With B3LYP-D4/C-PCM, we obtain for the fourth transition state in the aqueous cleavage of the Si-N bond of SiF3-NH2 (a cluster model of silicon nitride) by H3PO4 (3 further explicit waters, etchant at 1 mol/L, associative path; at this point: Si-N breaks and 4 H transfers) a d(Si–N) for the bond to the leaving group of 2.611 Å and a magnitude of the imaginary vibrational frequency of 223 cm-1.
With B3LYP-D4/C-PCM, we obtain for the first transition state (TS1) of aqueous Si–N bond cleavage by H2O, assisted by NH<sub>3</sub>, in the Si(NHSiH<sub>3</sub>)<sub>2</sub>F-NHSiH<sub>3</sub> cluster model of silicon nitride (3 further explicit waters, etchant at 1 mol/L, associative path; at this point: Si-O forms and H transfer) a d(Si–N) for the bond to the leaving group of 1.710 Å, a magnitude of the imaginary vibrational frequency of 68 cm-1, an interatomic distance r(Si-O) for the developing bond of 2.562 Å and an angle of the bond being formed to the leaving-group bond of 79 degrees.
With B3LYP-D4/C-PCM, we obtain for the third activated complex formed as H<sub>3</sub>PO<sub>4</sub> breaks the Si–N bond of Si(NH<sub>2</sub>)(OH)<sub>2</sub>-NH<sub>2</sub> (a cluster mimicking silicon nitride) in aqueous solution (3 further explicit waters, etchant at 1 mol/L, associative path; at this point: Si-N breaks) a d(Si–N) for the bond to the leaving group of 2.857 Å and a magnitude of the imaginary vibrational frequency of 144 cm-1.
Calculations on the first intermediate in the aqueous cleavage of the Si-N bond of Si(NHSiH3)(OSiH3)(OH)-NHSiH3 (a cluster model of silicon oxynitride) by OH⁻ (3 further explicit waters, etchant at 1 mol/L, associative path; at this point: adduct) with B3LYP-D4/C-PCM yield a d(Si–N) for the bond to the leaving group of 1.767 Å.
With B3LYP-D4/C-PCM, we obtain for the first transition state in the aqueous cleavage of the Si-N bond of Si(NHSiH3)F2-NHSiH3 (a cluster model of silicon nitride) by HF with H3O⁺ (3 further explicit waters, etchant at 1 mol/L, its parts already together, associative path; at this point: Si-F forms and H transfer) (remark: a structure keeps a stray imaginary mode) a d(Si–N) for the bond to the leaving group of 1.728 Å, a magnitude of the imaginary vibrational frequency of 162 cm-1, an interatomic distance r(Si-F) for the developing bond of 2.353 Å and an angle of the bond being formed to the leaving-group bond of 80 degrees.
Calculations on the third intermediate in the aqueous cleavage of the Si-N bond of Si(OH)3-NH2 (a cluster model of silicon nitride) by OH⁻ (1 further explicit water, etchant at 1 mol/L, associative path; at this point: adduct) with B3LYP-D4/C-PCM yield a d(Si–N) for the bond to the leaving group of 2.096 Å.
Calculations on the first TS of Si-N bond scission by H<sub>3</sub>PO<sub>4</sub> in aqueous solution (Si(NHSiH<sub>3</sub>)<sub>3</sub>-NH<sub>2</sub> cluster model of silicon nitride) (3 further explicit waters, etchant at 1 mol/L, associative path; at this point: Si-O forms) with B3LYP-D4/C-PCM yield a d(Si–N) for the bond to the leaving group of 1.884 Å, a magnitude of the imaginary vibrational frequency of 36 cm-1, an interatomic distance r(Si-O) for the developing bond of 2.875 Å and an angle of the bond being formed to the leaving-group bond of 172 degrees.
Calculations on the third transition state in the aqueous cleavage of the Si-N bond of Si(NHSiH3)2(NH2)-NHSiH3 (a cluster model of silicon nitride) by HF (3 further explicit waters, etchant at 1 mol/L, associative path; at this point: Si-N breaks) with B3LYP-D4/C-PCM yield a d(Si–N) for the bond to the leaving group of 2.523 Å and a magnitude of the imaginary vibrational frequency of 110 cm-1.
With B3LYP-D4/C-PCM, we obtain for the first intermediate along the reaction coordinate for breaking the Si-N bond of SiF<sub>3</sub>-N(SiH<sub>3</sub>)<sub>2</sub> (a cluster representing silicon nitride) with H<sub>2</sub>PO<sub>4</sub>⁻ in aqueous medium (3 further explicit waters, etchant at 1 mol/L, associative path; at this point: adduct) a d(Si–N) for the bond to the leaving group of 1.714 Å, a length of the new Si-O bond of 1.962 Å and an angle between the newly bound group and the leaving group at the reaction center of 90 degrees.
With B3LYP-D4/C-PCM, we obtain for the first transition state in the aqueous cleavage of the Si-N bond of Si(NH2)2(OH)-NHSiH3 (a cluster model of silicon nitride) by F⁻ with NH4⁺ (3 further explicit waters, etchant at 1 mol/L, its parts already together, associative path; at this point: Si-F forms) a d(Si–N) for the bond to the leaving group of 1.720 Å, a magnitude of the imaginary vibrational frequency of 98 cm-1, an interatomic distance r(Si-F) for the developing bond of 2.422 Å and an angle of the bond being formed to the leaving-group bond of 78 degrees.
With ωB97X-D3(BJ), we obtain for the gas-phase reaction C6H5NH2 + cyclo[NHSiH2NHSiH2] → C6H5NHSiH2NHSiH2NH2 (second reactant: a molecular model of a silazane ring of two Si; surface modeled: silicon nitride) (remark: a structure keeps a stray imaginary mode) a length of the reacting Si–N bond in the second reactant of 1.73 Å, a MBO of the reacting Si–N bond in reactant 2 of 1.05 and a partial atomic charge (Hirshfeld) on the reacting silicon of the second reactant of 0.42 e.
With B3LYP-D4/C-PCM, we obtain for the first transition state in the aqueous cleavage of the Si-N bond of Si(OH)-NH at a corner of the cage Si4(NH)6, whose other corners bear H (a cluster model of silicon nitride) by OH⁻ (3 further explicit waters, etchant at 1 mol/L, associative path; at this point: Si-O forms and H transfer) a d(Si–N) for the bond to the leaving group of 1.761 Å, a magnitude of the imaginary vibrational frequency of 196 cm-1, an interatomic distance r(Si-O) for the developing bond of 2.431 Å and an angle of the bond being formed to the leaving-group bond of 83 degrees.
Calculations on the first intermediate in the aqueous cleavage of the Si-N bond of Si(NH2)F2-NHSiH3 (a cluster model of silicon nitride) by OH⁻ (3 further explicit waters, etchant at 1 mol/L, associative path; at this point: adduct) with B3LYP-D4/C-PCM yield a d(Si–N) for the bond to the leaving group of 1.736 Å, a length of the new Si-O bond of 1.700 Å and an angle between the newly bound group and the leaving group at the reaction center of 119 degrees.
Calculations on the second transition state in the aqueous cleavage of the Si-N bond of Si(OSi(OH)3)(OH)2-NHSiH3 (a cluster model of nitride with silica on it) by H3PO4 (3 further explicit waters, etchant at 1 mol/L, associative path; at this point: Si-N breaks) with B3LYP-D4/C-PCM yield a d(Si–N) for the bond to the leaving group of 2.491 Å and a magnitude of the imaginary vibrational frequency of 136 cm-1.
Calculations on the third TS in the Si-N bond-breaking reaction between HF<sub>2</sub>⁻(aq) and the SiCN model cluster Si(CH<sub>3</sub>)(NH<sub>2</sub>)<sub>2</sub>-NHSiH<sub>3</sub> (3 further explicit waters, etchant at 1 mol/L, associative path; at this point: H transfer) with B3LYP-D4/C-PCM yield a d(Si–N) for the bond to the leaving group of 2.090 Å and a magnitude of the imaginary vibrational frequency of 802 cm-1.
With ωB97X-D3(BJ), we obtain for the gas-phase reaction Si(CH3)3(NHSi(CH3)3) + SiH(NH2)3 → SiH(CH3)3 + Si(CH3)3(NHSi(NH2)3) (second reactant: a molecular model of a hydride on nitride; surface modeled: silicon nitride) a length of the first reactant's silicon–nitrogen bond undergoing reaction of 1.73 Å, a Mayer bond order of the reacting Si-N bond in the first reactant of 1.08, a Hirshfeld partial charge on Si at the reaction center of the first reactant of 0.42 e, a length of the reacting Si–H bond in the second reactant of 1.49 Å, a MBO of the reacting Si–H bond in reactant 2 of 0.95 and a Hirshfeld partial charge on the Si atom of the second reactant of 0.42 e.
Calculations on the second transition state in the aqueous cleavage of the Si-N bond of Si(NHSiH3)(NH2)2-NHSiH3 (a cluster model of silicon nitride) by HF with H3O⁺ (3 further explicit waters, etchant at 1 mol/L, its parts already together, associative path; at this point: Si-O forms) with B3LYP-D4/C-PCM yield a d(Si–N) for the bond to the leaving group of 1.734 Å, a magnitude of the imaginary vibrational frequency of 71 cm-1, an interatomic distance r(Si-O) for the developing bond of 2.609 Å and an angle of the bond being formed to the leaving-group bond of 178 degrees.
With B3LYP-D4/C-PCM, we obtain for IM2 along the aqueous-phase pathway for Si–N bond breaking by the HF<sub>2</sub>⁻ anion in the Si(NH<sub>2</sub>)<sub>2</sub>F-NHSiH<sub>3</sub> cluster model of silicon nitride (2 further explicit waters, etchant at 1 mol/L, associative path; at this point: adduct) a d(Si–N) for the bond to the leaving group of 1.725 Å.
With B3LYP-D4/C-PCM, we obtain for the first intermediate in the aqueous cleavage of the Si-N bond of Si(OH)3-NH2 (a cluster model of silicon nitride) by OH⁻ with N(CH3)4⁺ (3 further explicit waters, etchant at 1 mol/L, its parts already together, associative path; at this point: adduct) a d(Si–N) for the bond to the leaving group of 1.762 Å.
Calculations on the second transition state in the aqueous cleavage of the Si-N bond of Si(OH)3-N(SiH3)2 (a cluster model of silicon nitride) by water (helped by ethylenediamine) (3 further explicit waters, etchant at 1 mol/L, associative path; at this point: H transfer) with B3LYP-D4/C-PCM yield a d(Si–N) for the bond to the leaving group of 1.988 Å and a magnitude of the imaginary vibrational frequency of 1125 cm-1.
With B3LYP-D4/C-PCM, we obtain for the third intermediate in the aqueous cleavage of the Si-N bond of Si(NH2)2F-NHSiH3 (a cluster model of silicon nitride) by HF (4 further explicit waters, etchant at 1 mol/L, associative path; at this point: adduct) a d(Si–N) for the bond to the leaving group of 1.782 Å, a length of the new Si-O bond of 1.762 Å and an angle between the newly bound group and the leaving group at the reaction center of 91 degrees.
With B3LYP-D4/C-PCM, we obtain for the third transition state in the aqueous cleavage of the Si-N bond of SiH(NH2)2-NHSiH3 (a cluster model of hydrogen-rich nitride or polysilazane) by H3PO4 (3 further explicit waters, etchant at 1 mol/L, associative path; at this point: Si-O forms and H transfer) a d(Si–N) for the bond to the leaving group of 1.783 Å, a magnitude of the imaginary vibrational frequency of 726 cm-1, an interatomic distance r(Si-O) for the developing bond of 1.902 Å and an angle of the bond being formed to the leaving-group bond of 176 degrees.
Calculations on the second intermediate in the aqueous cleavage of the Si-N bond of Si(NH2)2-NH in the ring Si(NH2)2NH(SiH2NH)2 (a cluster model of silicon nitride) by OH⁻ (3 further explicit waters, etchant at 1 mol/L, associative path; at this point: adduct) with B3LYP-D4/C-PCM yield a d(Si–N) for the bond to the leaving group of 1.804 Å, a length of the new Si-O bond of 1.663 Å and an angle between the newly bound group and the leaving group at the reaction center of 95 degrees.
Calculations on the second transition state in the aqueous cleavage of the Si-N bond of SiF-NH at a corner of the cage Si4(NH)6, whose other corners bear H (a cluster model of silicon nitride) by water (helped by H3PO4) (3 further explicit waters, etchant at 1 mol/L, associative path; at this point: H transfer) with B3LYP-D4/C-PCM yield a d(Si–N) for the bond to the leaving group of 1.736 Å and a magnitude of the imaginary vibrational frequency of 138 cm-1.
Calculations on gaseous SiN⁺ (triplet, cation of: silicon mononitride) with ωB97X-D3(BJ) yield a R_Si–N of 1.781 Å.
With B3LYP-D4/C-PCM, we obtain for the second transition state (TS2) for breaking the Si-N bond of the Si3N4 model cluster SiF<sub>3</sub>-NHSiH<sub>3</sub> with OH⁻(aq) (3 further explicit waters, etchant at 1 mol/L, associative path; at this point: H transfer) a d(Si–N) for the bond to the leaving group of 1.904 Å and a magnitude of the imaginary vibrational frequency of 848 cm-1.
Calculations on the transition state of the gas-phase protolysis SiH3N(CH3)2 + HCl → SiH3Cl + HN(CH3)2 (singlet path) with ωB97X-D3(BJ) yield a length of the breaking Si–N bond of 1.82 Å, a Si-N Mayer bond order (breaking bond) of 0.85, a length of the breaking H–Cl bond of 1.73 Å, a H-Cl Mayer bond order (breaking bond) of 0.47, a Si···Cl separation in the nascent bond of 3.18 Å and a Si–Cl Mayer bond order (forming bond) of 0.14.
Calculations on the fourth intermediate in the aqueous cleavage of the Si-N bond of SiH2(NH2)-NHSiH3 (a cluster model of hydrogen-rich nitride or polysilazane) by HF with H3O⁺ (3 further explicit waters, etchant at 1 mol/L, its parts already together, associative path; at this point: adduct) with B3LYP-D4/C-PCM yield a d(Si–N) for the bond to the leaving group of 2.024 Å.
With B3LYP-D4/C-PCM, we obtain for the second intermediate in the aqueous cleavage of the Si-N bond of Si(OH)3-NHSiH3 (a cluster model of silicon nitride) by H2O2 (keeping its O-O bond) (3 further explicit waters, etchant at 1 mol/L, associative path; at this point: adduct) a d(Si–N) for the bond to the leaving group of 1.986 Å.
Calculations on the intermediate in the aqueous cleavage of the Si-N bond of Si(NHSiH3)3-NH2 (a cluster model of silicon nitride) by NH2OH (by its O) (3 further explicit waters, etchant at 1 mol/L, associative path; at this point: adduct) with B3LYP-D4/C-PCM yield a d(Si–N) for the bond to the leaving group of 2.036 Å, a length of the new Si-O bond of 1.791 Å and an angle between the newly bound group and the leaving group at the reaction center of 173 degrees.
Calculations on the third transition state in the aqueous cleavage of the Si-N bond of Si(NH2)F2-NHSiH3 (a cluster model of silicon nitride) by F⁻ (3 further explicit waters, etchant at 1 mol/L, associative path; at this point: 2 H transfers) with B3LYP-D4/C-PCM yield a d(Si–N) for the bond to the leaving group of 1.731 Å and a magnitude of the imaginary vibrational frequency of 694 cm-1.
Calculations on the second transition state in the aqueous cleavage of the Si-N bond of Si(NHSiH3)2(OH)-NHSiH3 (a cluster model of silicon nitride) by HF2⁻ (3 further explicit waters, etchant at 1 mol/L, associative path; at this point: 2 H transfers) with B3LYP-D4/C-PCM yield a d(Si–N) for the bond to the leaving group of 1.818 Å and a magnitude of the imaginary vibrational frequency of 1004 cm-1.